DFT results

Q: What does r2SCAN+rVV10 give for the ligand transfer F* + SiCl(CH3)3 → Cl* + SiF(CH3)3, which hands Cl to the added Al atom (originally bonded to 5 F) on α-AlF3(01-12) with an added AlF3 monomer (surface unit cell of 1.92 nm²)?
A: The qTS(Al) of the reacting atom (Bader) is 2.63 e, the qTS(F) of the reacting atom (Bader) is -0.90 e, the qTS(Si) of the reacting atom (Bader) is 2.93 e and the qTS(Cl) of the reacting atom (Bader) is -0.76 e.

Q: What does r2SCAN+rVV10 give for the reaction AlCl3 → AlCl2* + Cl* at a full inhibitor layer of aniline (bound by aniline → C6H6N* + ½ H2; 2.0 per nm²) on bare W(110) surface (1.48 nm² surface unit cell)?
A: The Bader atomic charge of the Al atom taking part in the reaction, at the transition state is 1.88 e and the Bader atomic charge of the Cl atom taking part in the reaction, at the transition state is -0.70 e.

Q: What does r2SCAN+rVV10 give for the reaction C3H9OSi* + H2 → C3H10OSi + H* at a full inhibitor layer of (diethylamino)trimethylsilane (bound by SiMe3(NEt2) + H* → SiC3H9* + C4H11N; 2.7 per nm²) on amorphous Al2O3 with 7.2 OH per nm² (1.11 nm² cell) (remark: one patch of a glass that a learned potential made; the slab has a lower form)?
A: The Bader atomic charge of the Al atom taking part in the reaction, at the transition state is 2.59 e and the Bader atomic charge of the O atom taking part in the reaction, at the transition state is -1.54 e.

Task: estimate the r2SCAN+rVV10 result for the reaction Hf(NMe2)4 → Hf(NMe2)3* + NMe2* (Hf(NMe2)4 = tetrakis(dimethylamido)hafnium) on NiAl (110), bare (0.92 nm² surface unit cell) (remark: crowded by its periodic images; the saddle may be that of another motion).
Answer: Bader atomic charge of the Al atom taking part in the reaction, at the transition state 1.94 e, Bader atomic charge of the Hf atom taking part in the reaction, at the transition state 2.22 e and Bader atomic charge of the N atom taking part in the reaction, at the transition state -1.40 e

Q: What does r2SCAN+rVV10 give for the reaction O-H* + AlMe2(OiPr) → O-AlMe2* + iPrOH (AlMe2(OiPr) = isopropoxodimethylaluminium) at a full inhibitor layer of bis(dimethylamino)dimethylsilane (bound by SiMe2(NMe2)2 + H* → SiC4H12N* + C2H7N; 2.1 per nm²) on amorphous SiO2 surface with an OH density of 4.1 nm⁻² (1.45 nm² surface unit cell) (remark: one patch of a glass that a learned potential made; the slab has a lower form)?
A: The Bader atomic charge of the Al atom taking part in the reaction, at the transition state is 2.47 e.